Relaxed structures from a DFT study of interstitial O near the interface of amorphous HfO2 on amorphous Al2O3

They can include metastable forms and reference structures, such as a clean host or a free molecule. Learned potentials proposed many of the starting structures, and made any amorphous part.

A periodic cell (Al52Hf40O158), relaxed in r2SCAN:
250
Lattice="11 0 0 0 11 0 0 0 23.3476" pbc="T T T"
Al 7.788 5.745 0.003
Al 3.313 7.158 0.021
O 0.761 4.514 0.166
Hf 0.05 6.545 0.273
Hf 1.197 9.487 0.319
O 2.422 0.157 0.535
Hf 4.691 2.288 0.451
O 9.672 3.079 0.516
O 3.75 5.446 0.535
O 7.117 7.263 0.638
Hf 8.164 1.851 0.833
Hf 4.487 9.992 0.986
Hf 8.053 8.947 1.087
O 1.756 7.607 1.154
O 10.021 8.198 1.168
O 4.411 7.81 1.348
O 8.578 10.989 1.496
O 7.461 4.969 1.593
O 0.971 1.931 1.665
Hf 5.34 5.798 1.849
O 6.292 9.823 1.793
O 4.383 1.132 2.022
O 5.037 3.744 1.964
O 10.158 5.604 2.018
Hf 0.039 3.747 2.163
O 0.846 9.871 2.327
O 7.018 1.765 2.627
Hf 2.274 0.685 2.749
O 3.408 9.907 2.678
O 1.617 4.402 3.045
Hf 2.866 7.959 3.07
Hf 10.622 8.375 3.161
O 8.396 9.038 3.176
Hf 8.416 5.258 3.336
O 3.886 6.25 3.367
Hf 7.317 10.889 3.365
O 9.496 3.462 3.545
O 6.564 6.448 3.48
O 1.115 7.186 3.634
Hf 5.202 2.586 3.66
O 3.368 1.811 4.108
O 9.383 6.961 4.171
O 7.01 3.977 4.325
O 1.126 0.855 4.407
O 8.862 0.569 4.511
O 4.429 4.179 4.604
Hf 2.529 5.114 4.627
Hf 7.401 7.929 4.715
O 6.284 9.734 4.713
O 3.105 8.438 4.987
O 10.696 9.168 4.991
Hf 8.281 2.518 5.058
O 6.352 1.553 5.158
Hf 10.646 0.116 5.496
Hf 5.685 5.538 5.528
O 1.742 3.483 5.561
O 7.709 6.03 5.718
O 5.65 7.542 5.797
O 4.06 0.226 6.037
Hf 2.5 1.593 6.049
O 1.263 6.113 6.006
Hf 4.55 9.26 5.992
Hf 10.428 7.173 6.099
O 9.98 5.055 6.183
O 8.492 8.573 6.224
O 10.153 2.081 6.272
O 3.744 5.638 6.582
O 1.284 0.031 6.809
O 4.125 2.759 6.868
O 7.96 3.175 6.903
Hf 0.503 4.009 7.053
Hf 5.468 1.252 7.215
O 6.197 5.047 7.441
O 0.739 8.263 7.36
O 9.736 10.639 7.373
Hf 8.316 5.1 7.518
O 7.498 0.812 7.649
Hf 2.382 6.975 7.637
Hf 7.812 9.808 7.573
O 5.768 10.015 7.644
O 3.59 8.676 7.805
O 1.586 2.369 7.897
O 9.505 6.897 7.863
Hf 9.183 1.795 8.157
Hf 4.51 4.288 8.274
O 1.401 5.253 8.345
Hf 0.517 10.025 8.386
O 9.946 3.72 8.476
O 3.884 0.689 8.609
O 5.666 2.619 8.834
O 3.776 6.179 9.125
O 8.281 9.128 9.315
O 10.599 0.79 9.405
Hf 4.281 9.826 9.376
Hf 2.478 1.765 9.649
O 8.349 5.504 9.578
O 3.132 3.696 9.726
O 2.06 10.344 9.729
O 1.679 7.306 9.793
O 8.19 2.439 9.932
Hf 9.437 7.322 9.859
O 10.78 8.938 10.009
O 5.828 8.38 10.071
O 5.513 4.975 10.163
Hf 1.935 5.337 10.304
O 5.948 10.934 10.291
Hf 9.472 3.999 10.547
O 0.666 3.795 10.567
Hf 6.1 1.922 10.661
Hf 4.713 6.892 10.78
O 10.557 6.057 11.018
O 3.577 8.707 11.022
Hf 7.263 9.566 11.066
O 3.993 1.589 11.158
O 5.708 3.981 11.213
Hf 1.519 8.759 11.236
Hf 10.374 0.518 11.377
O 1.422 1.425 11.472
O 8.402 7.851 11.504
O 8.379 0.198 11.707
O 10.095 2.47 11.937
O 3.236 6 11.911
Al 0.817 3.076 12.182
O 8.379 4.502 12.178
Al 6.676 5.037 12.268
O 0.165 9.961 12.315
Al 2.971 1.262 12.627
O 6.707 2.096 12.635
Al 10.781 6.239 12.791
O 1.193 7.364 12.809
Al 7.591 7.342 13.037
O 6.893 9.091 13.02
O 0.568 4.669 13.104
Al 8.338 1.388 13.261
O 2.236 2.868 13.315
O 2.293 10.623 13.288
O 4.468 0.667 13.576
Al 2.827 6.652 13.582
O 10.002 0.71 13.703
O 9.175 6.403 13.661
O 6.711 4.571 13.993
O 3.639 8.246 13.962
Al 0.541 10.676 14
Al 5.827 1.6 14.108
Al 8.501 4.545 14.076
O 8.82 2.815 14.309
Al 3.738 10.099 14.252
O 4.475 5.874 14.401
O 7.203 0.512 14.494
Al 1.587 4.077 14.649
Al 6.942 9.766 14.671
O 6.834 7.301 14.779
O 0.952 1.205 15.026
Al 10.345 2.099 15.007
O 2.043 5.836 15.024
Al 4.984 7.554 14.984
Al 5.425 4.6 15.161
O 5.29 9.52 15.301
O 10.95 9.635 15.293
O 5.327 2.758 15.403
O 10.949 3.797 15.43
O 8.322 9.184 15.619
O 8.538 5.185 15.85
O 3.263 10.911 15.775
Al 8.297 7.314 15.907
Al 2.34 1.4 16.048
O 2.548 3.24 15.963
O 10.055 7.074 16.276
O 9.721 1.2 16.38
Al 9.4 10.407 16.397
Al 10.348 5.19 16.482
O 4.348 7.309 16.633
Al 0.129 8.442 16.565
Al 2.4 6.278 16.783
O 5.907 4.904 16.891
Al 4.418 10.326 17.031
Al 5.595 2.368 17.185
O 1.709 7.923 17.173
Al 7.686 4.684 17.347
O 7.327 2.865 17.372
O 0.853 5.505 17.352
O 5.45 0.687 17.498
O 7.412 7.169 17.484
Al 8.574 1.652 17.599
O 8.072 10.976 17.628
O 10.39 9.667 17.69
O 2.599 1.592 17.757
Al 2.62 3.429 17.771
Al 5.654 7.597 17.784
O 3.283 5.188 17.909
O 9.706 4.424 18.004
O 5.537 9.302 18.02
O 2.991 10.099 18.185
O 4.497 3.165 18.423
Al 4.984 4.973 18.48
Al 2.173 8.678 18.703
Al 6.831 10.327 18.667
O 1.259 3.546 18.956
Al 0.255 5.033 19.026
O 7.673 5.144 19.081
O 9.174 2.084 19.168
O 5.379 6.59 19.174
Al 2.734 0.529 19.25
Al 8.029 7.03 19.279
Al 10.739 10.385 19.271
O 0.899 0.661 19.528
O 7.626 8.916 19.495
Al 8.885 3.879 19.618
O 9.735 6.991 19.555
O 0.759 9.021 19.727
O 3.124 7.922 19.941
O 1.151 6.285 19.957
O 6.738 0.462 20.121
Al 1.046 2.317 20.208
O 2.795 1.992 20.318
O 5.397 4.453 20.29
Al 4.019 3.219 20.399
O 9.494 10.81 20.419
Al 0.046 7.587 20.483
O 3.823 10.651 20.531
Al 8.299 1.308 20.558
O 10.343 4.259 20.565
Al 2.724 6.318 20.78
O 7.902 3.087 20.911
Al 5.759 6.116 20.997
O 7.288 7.018 21.012
O 3.014 4.539 21.123
Al 7.27 8.761 21.203
Al 4.018 8.9 21.151
Al 5.314 0.327 21.275
O 5.109 2.259 21.434
O 5.688 9.398 21.577
Al 6.421 3.51 21.669
O 4.349 6.973 21.733
O 0.495 2.415 21.912
O 0.104 8.112 22.204
Al 9.551 10.65 22.163
O 8.477 1.025 22.338
Al 10.393 3.877 22.362
O 6.41 5.122 22.429
O 1.948 6.347 22.42
O 8.407 9.324 22.447
O 9.451 5.551 22.732
O 3.134 8.972 22.778
Al 2.508 4.564 22.896
O 0.09 10.973 22.904
O 5.162 0.403 23.053
O 2.83 2.8 23.232
Al 1.351 1.548 23.28
O 6.624 2.743 23.325

A periodic cell (Al104Hf80O317, charge +2), relaxed in HSE06:
501
Lattice="11 11 0 -11 11 0 0 0 23.3476" pbc="T T T"
Al 3.304 7.179 0.031
Al 3.313 18.175 0.022
O 0.75 4.522 0.143
O 0.758 15.534 0.149
Hf 0.043 6.56 0.238
Hf 0.048 17.573 0.235
Hf 1.205 20.522 0.338
Hf 1.19 9.519 0.352
Hf -6.302 13.278 0.419
Hf 4.697 13.301 0.433
O -1.333 3.081 0.51
O 3.753 5.472 0.541
O -3.843 7.31 0.54
O -8.586 11.193 0.516
O 2.408 11.186 0.538
O -1.325 14.087 0.509
O 3.756 16.467 0.529
O 7.135 7.271 0.615
Hf 8.169 12.837 0.793
Hf -2.826 12.852 0.801
Hf -6.461 9.995 0.981
Hf 4.517 10.011 0.981
Hf -2.907 8.962 1.092
Hf 8.075 8.953 1.082
O 1.741 7.623 1.169
O -0.925 8.247 1.152
O 1.745 18.627 1.159
O -0.938 19.24 1.151
O -6.569 7.828 1.335
O 4.418 7.834 1.344
O -2.406 10.995 1.468
O 8.59 10.986 1.474
O -3.551 5.032 1.574
O -3.537 15.991 1.59
O 0.987 1.955 1.665
O 0.998 12.962 1.677
Hf 5.348 5.813 1.848
O -4.671 9.822 1.823
O 6.318 9.834 1.804
Hf -5.658 5.811 1.862
O -5.943 14.745 1.929
O -0.825 5.645 2.003
O -6.58 12.131 1.986
O 4.399 12.146 1.994
O 5.055 14.756 1.957
O -0.817 16.657 2.011
Hf 0.055 3.778 2.136
Hf 0.088 14.792 2.147
O 0.876 20.881 2.339
O 0.878 9.877 2.354
O -7.579 9.937 2.625
O -3.927 12.77 2.617
O 7.056 12.764 2.605
O 3.427 9.939 2.655
Hf -8.668 11.719 2.728
Hf 2.355 11.737 2.751
O 1.636 4.423 3.029
Hf 2.9 7.999 3.07
O 1.632 15.428 3.075
Hf 2.913 19.003 3.065
Hf -0.321 19.34 3.148
Hf -0.329 8.345 3.152
O -2.541 9.043 3.172
O 8.444 9.035 3.166
Hf -2.578 5.279 3.317
O 3.913 6.282 3.341
Hf -2.554 16.28 3.319
O 3.906 17.278 3.324
Hf -3.606 10.896 3.374
Hf 7.384 10.9 3.364
O -1.466 3.497 3.524
O -4.403 6.484 3.497
O -1.454 14.506 3.53
O -4.392 17.47 3.501
Hf -5.717 13.626 3.634
O 1.183 7.186 3.71
Hf 5.297 13.649 3.672
O 1.201 18.201 3.7
O -7.524 12.805 4.103
O 3.493 12.835 4.138
O -1.572 6.964 4.179
O -1.56 17.974 4.189
O -3.916 3.967 4.321
O -3.921 14.977 4.327
O -9.767 11.853 4.409
O 1.27 11.879 4.439
O -2.023 11.572 4.476
O 8.964 11.573 4.476
Hf 2.586 5.129 4.575
O -6.496 15.236 4.559
O 4.51 15.244 4.626
Hf 2.605 16.186 4.621
Hf -3.516 7.937 4.746
Hf 7.49 7.941 4.735
O 6.395 9.747 4.758
O -4.599 9.768 4.774
O -7.742 8.538 4.943
O 3.245 8.49 4.96
O -0.214 9.163 4.976
Hf -2.594 13.515 5.021
Hf 8.384 13.516 5.04
O -0.238 20.152 4.983
O -4.547 12.567 5.125
O 6.455 12.56 5.142
O 1.849 3.498 5.529
Hf -0.218 11.116 5.471
Hf 10.754 11.107 5.47
Hf -5.235 16.554 5.537
Hf -5.286 5.572 5.643
O 1.918 14.544 5.595
O -3.243 6.033 5.731
O -3.209 17.023 5.716
O 5.758 7.554 5.834
O -5.201 7.602 5.906
Hf 4.653 9.264 6.023
Hf -8.399 12.622 6.041
O -0.907 5.1 6.137
O 1.389 6.055 6.069
Hf -0.452 7.183 6.086
Hf -6.353 9.278 6.059
O -6.87 11.244 6.132
O 4.173 11.242 6.085
Hf 2.634 12.643 6.089
O 1.329 17.088 6.069
Hf -0.495 18.195 6.126
O -0.708 2.08 6.192
O -2.387 8.591 6.234
O -0.7 13.087 6.164
O -0.922 16.122 6.177
O -2.409 19.563 6.269
O 3.811 16.924 6.458
O 3.896 5.643 6.645
O -9.597 11.014 6.795
O 1.417 11.033 6.818
O -6.754 13.772 6.815
O -2.878 3.177 6.903
O -2.843 14.191 6.876
Hf 0.645 4.086 7.018
O 4.353 13.792 7.017
Hf 0.671 15.165 7.044
Hf -5.35 12.272 7.118
Hf 5.638 12.217 7.188
O 0.919 8.201 7.323
O -1.1 10.649 7.402
O 9.904 10.634 7.415
O 0.878 19.218 7.363
O -4.721 4.997 7.501
Hf -2.564 5.118 7.465
Hf -3.085 9.86 7.542
O 7.721 11.809 7.489
O -3.266 11.853 7.486
O -4.678 16.037 7.453
Hf -2.587 16.101 7.485
Hf 7.935 9.831 7.599
Hf 2.53 6.928 7.699
O 5.891 10.078 7.696
O -5.125 10.172 7.694
Hf 2.56 17.995 7.666
O 3.721 8.636 7.831
O 1.611 13.44 7.838
O 1.637 2.399 7.851
O -1.39 6.907 7.858
O -7.317 8.751 7.871
O -1.454 17.877 7.944
Hf -1.594 1.804 8.08
Hf -1.559 12.798 8.05
Hf -6.329 15.218 8.246
Hf 0.652 9.949 8.349
O -0.925 3.809 8.437
O 1.679 5.161 8.371
O -0.927 14.851 8.436
O 1.515 16.383 8.435
Hf 0.676 21.001 8.356
O -5.047 13.578 8.645
O 3.883 11.73 8.673
Hf 4.925 15.021 8.653
O -7.001 11.97 8.859
O 6.012 13.319 8.931
O 4.054 6.009 9.301
O -2.674 9.239 9.327
O 4.155 16.897 9.329
O -0.03 0.837 9.392
O 8.432 9.276 9.399
Hf 4.307 9.854 9.411
O 0.054 11.804 9.359
O -2.665 5.488 9.514
Hf -6.693 10.04 9.463
Hf 2.264 12.643 9.6
O 3.4 3.463 9.742
O 2.147 10.265 9.738
O -8.857 10.447 9.723
Hf -8.856 12.726 9.715
O 3.21 14.512 9.657
O -2.768 16.418 9.666
O 1.936 7.214 9.851
Hf -1.608 7.345 9.851
O -0.093 8.749 9.903
Hf -1.453 18.418 9.891
O 0.057 19.715 9.936
O -2.177 2.185 9.988
O 5.856 8.413 10.034
O -5.252 8.561 10.03
O -2.041 13.162 9.979
O 2.314 18.338 9.977
Hf 2.223 5.228 10.313
Hf 2.259 16.24 10.298
O -5.125 11.133 10.45
O 0.924 3.691 10.537
Hf -1.483 4.073 10.512
O 5.837 10.889 10.456
Hf -5.718 13.145 10.492
Hf -1.246 14.97 10.522
O -5.284 15.19 10.507
O 0.872 14.762 10.561
O 5.625 14.955 10.777
Hf 4.685 7.04 10.922
Hf -6.504 7.216 10.861
Hf 5.653 12.86 10.884
O -0.528 6.01 10.995
Hf -3.783 9.694 11.033
Al -3.916 16.066 11.025
O -0.432 17.027 10.967
O 3.622 8.772 11.139
Hf 7.273 9.598 11.088
O 3.762 12.512 11.245
Hf -0.847 0.874 11.312
Hf 1.495 8.8 11.272
O -7.371 9.054 11.259
Hf -0.745 11.79 11.283
O -7.403 12.491 11.334
Hf 1.541 19.951 11.413
O -2.646 7.911 11.465
O -2.514 18.899 11.525
O 1.345 12.415 11.569
O 1.189 1.429 11.689
O -2.692 11.266 11.753
O 8.197 11.304 11.783
O 6.376 6.436 11.926
O -2.812 4.451 12.033
O 3.231 5.99 11.987
O -4.892 6.517 11.999
O -2.641 15.401 12.01
O 3.246 16.955 12.031
O -0.875 2.77 12.077
Al -4.539 4.773 12.052
O 0.035 10.084 12.113
O -0.75 13.656 12.102
O -0.073 21.113 12.109
Al 0.837 3.189 12.248
Al 0.954 14.128 12.223
O -4.292 13.265 12.325
Al 2.79 12.176 12.722
O 6.46 13.108 12.726
Al -0.219 17.234 12.738
Al -0.287 6.264 12.752
O 1.101 7.42 12.814
Al -8.313 12.24 12.818
O 1.117 18.443 12.81
Al -3.537 7.353 12.926
O -4.189 9.112 12.943
O 6.862 9.046 13.014
Al -3.421 18.309 12.986
O 0.634 4.793 13.088
O 0.691 15.742 13.063
O -8.916 10.418 13.19
O 2.157 10.477 13.252
Al -2.877 12.285 13.285
Al 8.095 12.368 13.337
O -5.055 13.884 13.3
O 2.189 2.934 13.394
O 2.279 13.867 13.384
O -1.96 6.34 13.538
O -1.901 17.261 13.526
Al 2.72 6.62 13.614
O 4.293 11.613 13.639
O 9.808 11.779 13.649
Al 2.747 17.593 13.645
O -1.173 11.687 13.683
O -4.468 4.616 13.849
O -6.868 11.703 13.817
O -4.534 15.193 13.783
Al 0.367 10.647 13.877
Al -2.626 15.472 13.866
Al 0.287 21.665 13.863
Al -2.672 4.565 13.957
O -7.474 8.183 13.993
O 3.532 8.195 13.994
Al 5.619 12.565 14.209
O -2.373 13.761 14.228
O -2.391 2.836 14.296
Al -7.497 9.99 14.251
Al 3.586 10.016 14.281
O 4.423 5.883 14.425
O -4.069 11.506 14.405
O 7.017 11.49 14.538
Al -4.169 9.71 14.598
Al 6.823 9.738 14.649
O 4.338 16.893 14.569
Al 1.499 4.076 14.695
O 6.768 7.173 14.696
O -4.25 7.354 14.711
Al 1.503 15.062 14.665
O 0.842 1.163 14.882
Al -0.801 2.125 14.912
O 0.853 12.19 14.904
Al -5.614 12.294 14.874
Al -0.788 13.083 14.88
Al 4.896 7.534 15.007
Al -6.1 7.564 15.027
O 1.992 5.808 15.073
Al 5.366 15.622 15.149
O 1.89 16.824 15.061
O -5.836 9.55 15.216
O -0.161 9.628 15.225
Al -5.691 15.622 15.186
O -0.253 20.619 15.191
O -0.199 3.819 15.324
O 5.189 9.463 15.28
O -0.203 14.793 15.292
O 5.201 13.809 15.411
O -5.964 13.921 15.547
O 8.175 9.148 15.613
O -2.782 9.217 15.579
O -2.661 16.129 15.718
O -2.605 5.223 15.785
O -8.079 10.645 15.802
O 3.104 10.837 15.789
Al -2.799 7.316 15.867
Al -2.84 18.282 15.888
O 2.298 3.131 16.017
Al 2.183 12.351 16.042
O 2.367 14.206 15.998
Al -8.846 12.265 16.06
O -1.027 7.08 16.189
O -1.075 18.04 16.178
Al -1.663 10.418 16.328
Al 9.283 10.396 16.34
O -1.385 12.219 16.304
O 9.614 12.196 16.301
Al -0.777 5.184 16.425
Al -0.834 16.132 16.387
Al 0.053 8.444 16.513
Al 0 19.431 16.482
O 4.305 7.312 16.666
O -6.6 7.57 16.711
O -5.782 11.784 16.672
Al 2.27 6.235 16.817
Al 2.118 17.206 16.802
Al -6.678 10.197 16.92
O -5.16 15.909 16.915
O 5.847 15.921 16.878
Al 4.329 10.325 17.038
O 1.577 18.895 17.135
O 1.623 7.905 17.161
Al -5.549 13.441 17.217
Al 5.483 13.409 17.18
Al -3.372 4.65 17.317
O 0.71 5.495 17.344
Al -3.385 15.639 17.325
O 5.295 11.735 17.389
O -3.809 13.811 17.392
O 7.226 13.849 17.357
O 0.616 16.468 17.351
O -3.603 7.23 17.491
Al 8.487 12.645 17.549
O -3.661 18.154 17.481
O -0.663 9.699 17.63
O -2.986 10.992 17.613
O 7.988 10.966 17.589
Al -2.484 12.669 17.568
O -0.684 20.677 17.615
O 2.477 12.558 17.749
Al 2.507 3.35 17.781
Al 5.594 7.607 17.811
O -8.444 12.501 17.755
Al 2.524 14.396 17.785
O 3.162 16.231 17.848
O -1.434 4.357 17.908
O 3.197 5.117 17.871
Al -5.31 7.741 17.85
O -1.521 15.327 17.868
O 5.507 9.328 18.02
O -5.385 9.496 18.033
O -7.985 10.041 18.223
O 2.937 10.077 18.208
O 4.373 14.22 18.391
Al 4.879 16.052 18.423
Al 4.895 4.976 18.488
O -6.592 14.12 18.484
Al 2.107 8.655 18.694
Al 6.851 10.253 18.689
Al 2.122 19.636 18.662
Al -3.974 10.207 18.785
O 1.146 3.523 18.938
O 1.15 14.565 18.949
O -3.381 5.124 19.05
Al 0.144 5.054 19.029
O -1.88 2.038 19.116
O -1.868 13.064 19.138
O -3.411 16.128 19.07
Al 0.121 16.065 19.053
O -5.655 6.643 19.163
O 5.287 6.587 19.185
Al -0.304 10.384 19.232
Al -0.32 21.367 19.213
Al -2.959 6.932 19.272
Al -8.321 11.48 19.275
Al 2.681 11.521 19.255
Al -2.997 17.967 19.264
O -1.233 6.81 19.488
O 7.649 8.861 19.489
O -10.15 11.623 19.526
O -1.264 17.837 19.481
Al -2.185 3.826 19.564
O -3.276 8.812 19.562
O 0.855 11.641 19.563
Al -2.214 14.845 19.578
O 0.672 19.978 19.637
O 0.659 8.98 19.666
O 1.122 17.261 19.95
O 1.143 6.248 19.953
O 3.049 7.939 19.964
O 3.051 18.927 19.951
O 6.702 11.426 20.088
O -4.286 11.452 20.07
Al 0.98 2.297 20.195
Al 1.002 13.32 20.196
O 5.342 15.473 20.234
O -8.271 12.982 20.301
O 2.754 13.019 20.27
O -5.667 15.449 20.291
Al 0.016 7.537 20.449
O -1.561 10.795 20.373
O 9.449 10.777 20.378
Al -7.05 14.209 20.424
Al 3.976 14.244 20.375
Al 0.001 18.556 20.437
O -0.74 4.211 20.531
O -7.209 10.65 20.55
O 3.775 10.664 20.537
Al -2.729 12.306 20.536
Al 8.261 12.277 20.52
O -0.762 15.24 20.529
Al 2.698 6.325 20.799
O 7.827 14.041 20.838
Al 2.686 17.328 20.786
O -3.183 14.052 20.853
Al -5.278 6.101 20.973
Al 5.72 6.109 20.992
O -3.706 6.941 21.009
O -3.738 17.995 20.989
O 2.974 4.544 21.136
Al -7.008 8.889 21.141
O 2.984 15.556 21.12
Al 7.246 8.735 21.2
Al 3.975 8.911 21.151
Al 5.281 11.324 21.247
Al -3.726 8.668 21.268
Al -5.697 11.298 21.251
O -5.935 13.246 21.427
O 5.068 13.271 21.403
O -5.309 9.37 21.494
O 5.661 9.39 21.527
Al -4.624 14.508 21.647
Al 6.388 14.499 21.634
O -6.669 6.985 21.713
O 4.32 6.982 21.727
O 0.474 2.419 21.908
O 0.485 13.442 21.905
Al -1.449 10.649 22.121
Al 9.544 10.631 22.122
O 0.052 19.082 22.143
O 0.052 8.072 22.153
Al -0.629 3.878 22.346
O -2.507 12.034 22.301
O 8.487 12.021 22.296
O -4.624 5.1 22.401
O 1.94 6.365 22.438
O -2.592 9.335 22.441
O 8.382 9.323 22.43
Al -0.627 14.889 22.353
O -4.602 16.116 22.412
O 1.943 17.37 22.427
O -1.559 5.536 22.715
O -1.556 16.545 22.723
O -7.858 8.984 22.785
O 3.123 8.989 22.793
Al 2.506 4.585 22.91
O -10.924 10.949 22.874
O 0.085 10.964 22.872
Al 2.511 15.585 22.896
O -5.799 11.382 23.024
O 5.162 11.411 23.024
O -8.166 13.822 23.229
O 2.832 13.823 23.226
Al 1.354 1.585 23.277
Al -3.233 5.754 23.299
Al 1.353 12.583 23.285
O -4.376 13.734 23.294
O 6.624 13.732 23.289
Al -3.22 16.741 23.336
